## Hf4AuZn (Cmmm)
r2SCAN results
DOS within ~0.2 eV of EF: 0.483 states/eV per atom

## alpha-PbO2-type GeO₂
r2SCAN results
theoretical density: 6.346 g/cc
avg. NN distance rNN: 1.866 Å
lattice parameter along the a axis: 4.310 Å
b-axis length: 5.326 Å
cell length c: 4.771 Å
average Ge-site bond length (6 nearest neighbors): 1.893 Å
lab value: GeO2 (amorphous): density 3.655 g/cm³ (initial bulk density of shock-wave sample)

## VPt (P4/nmm)
r2SCAN results
calculated energy band gap: 0.00 eV

## yttrium aluminum silicide (YAlSi) (P6̄2m)
PBEsol results
remark: doubtful
phonon-limited basal-plane resistivity at 300 K: 98.17 μΩ·cm
phonon-limited resistivity along the c axis at 300 K: 62.05 μΩ·cm
electron-phonon mass enhancement parameter λ: 0.303
mean free path of electrons at 300 K: 6.486 nm

## titanium niobium nitride (TiNbN) (P4/nmm)
HSE06 results
lowest Γ-point phonon frequency excluding acoustic modes (imaginary reported as negative): 129.9 cm-1

## intermetallic Ag₃Cu₅ (Cmmm)
r2SCAN results
theoretical density: 9.721 g/cc
avg. NN distance rNN: 2.643 Å
lattice parameter along the a axis: 7.556 Å
b-axis length: 7.699 Å
cell length c: 3.767 Å
Ag–neighbour distance averaged over the 12 closest atoms: 2.695 Å

## Li2CdGeSe2Te2 (Fmm2)
M05 results
calculated energy band gap: 2.47 eV

## scandium gallium nitride (Sc₂Ga₃N₅) (Imm2)
PBEsol results
lowest Γ-point phonon frequency excluding acoustic modes (imaginary reported as negative): 113.8 cm-1
one-third of the trace of the high-frequency dielectric tensor: 6.475
κl,avg (300 K): 48.62 W/(m K)
average κL at 300 K (isotopically pure): 50.66 W/(m K)
directionally averaged long-wavelength refractive index: 2.545

## indium aluminum nitride (In₄AlN₅) (R3m)
r2SCAN results
ΔEf: -0.31 eV/atom

## Pb2CdSn2S5 (R-3m)
r2SCAN results
remark: without LO-TO splitting
highest optical phonon frequency at Γ: 242 cm-1

## BiLaNa₂Te₃S (Pm)
OFR2 results
ΔH_mix relative to Na₂LaBiTe₄ (P2/m) and Na₂LaBiS₄ (P2/m): 6.024 meV/atom

## TaMoRu3Rh3 (P-6m2)
PBEsol results
resistivity ρ at 300 K: 20.8 μΩ·cm

## AgHS (Aem2), -1.5% isotropic strain within the (100) plane
HSE06+D3 results
lattice parameter along the a axis: 4.835 Å
b-axis length: 7.459 Å
cell length c: 6.323 Å
theoretical density: 4.105 g/cc
avg. NN distance rNN: 1.689 Å
distance from silver to the closest atom in its first coordination shell: 2.367 Å

## AlSb₃Nb₄O₁₆ (P1)
r2SCAN+D3(BJ) results
remark: doubtful
direction-averaged hole mass mh (harmonic mean): 3.399 mₑ

## gallium bismuth oxide (GaBiO₄) (Cmmm)
PBEsol results
V/N: 11.9 Å3/atom

## potassium lithium beryllium phosphide (KLiBe₂P₂) (P3̄m1)
PBEsol results
lowest Γ-point phonon frequency excluding acoustic modes (imaginary reported as negative): 110.7 cm-1
κl,avg (300 K): 6.209 W/(m K)
κL (⊥ c, 300 K): 8.665 W/(m K)
lattice thermal conductivity κL along c at 300 K: 1.297 W/(m K)
average κL at 300 K (isotopically pure): 6.255 W/(m K)

## PdSn2 (Fm-3m), -1.5% uniaxial strain along [001]
revTPSS results
calculated energy band gap: 0.00 eV
lab value: unstrained PdSn2 (phase not stated): band gap 0 eV (a metal, no gap)

## intermetallic Ti₄NiAg (P4/mmm)
vdW-DF3-opt2 results
V/N: 15.6 Å3/atom

## intermetallic TiCoPtAl (I4̄m2)
PET-OMat-S (machine-learned potential) results
ΔEf: -0.78 eV/atom

## Ru5RhAl6 (P4/mmm)
PBEsol results
B0: 219 GPa

## sodium lithium beryllium phosphide (NaLiBe₂P₂) (P3̄m1), using the NaLiBe₂As₂ cell parameters
r2SCAN results
calculated energy band gap: 2.02 eV

## tin zinc selenide (SnZn₃Se₄) (R3m)
r2SCAN results
direction-averaged hole mass mh (harmonic mean): 0.450 mₑ

## bismuth telluride (Bi₂Te₃) (C2/m)
r2SCAN+D3(BJ) results
highest phonon frequency at q = 0 for the cell used in the calculation: 147.6 cm-1

## cadmium zinc germanide (CdZnGe) (Cmcm)
AM05 results
remark: doubtful: the cell's symmetry or starting geometry may have kept it from a lower structure
ΔEf: 0.24 eV/atom

## intermetallic TaRe (Pm3̄m)
PBEsol results
Voigt–Reuss–Hill shear modulus: 152.9 GPa
Young's modulus E in the Hill approximation: 393.2 GPa
stiffness matrix element C11: 550.0 GPa
stiffness matrix element C12: 184.4 GPa
stiffness matrix element C44: 135.6 GPa
Poisson's ratio (Voigt–Reuss–Hill average): 0.286

## TiNa₂TeO₆ (Fm3̄m)
PBEsol results
CBM effective mass: 0.44 mₑ

## InAlGaB₂N₅ (Cm), -1.6% isotropic strain within the (001) plane
r2SCAN results
static relative permittivity: 13.6

## BaPtZn (Cmcm)
r2SCAN results
lattice parameter along the a axis: 4.429 Å
b-axis length: 7.705 Å
cell length c: 9.158 Å
theoretical density: 8.453 g/cc
avg. NN distance rNN: 2.853 Å
Zn–neighbour distance averaged over the 3 closest atoms: 2.563 Å

## Pt₂HfS₃Se₃ (Cm)
HSE06+D3(BJ) results
calculated energy band gap: 1.19 eV

## AsPO₂F₆ (P1̄)
HSE06+D3(BJ) results
remark: without LO-TO splitting
highest optical phonon frequency at Γ: 1231 cm-1

## VRh3 (Pm-3m), -1.5% uniaxial strain along [111]
MACE-MPA-0 (machine-learned potential) results
remark: without LO-TO splitting
highest optical phonon frequency at Γ: 211 cm-1

## mercury aluminum selenide (HgAl₂Se₂) (R3̄m)
HSE06 results
V/N: 29.9 Å3/atom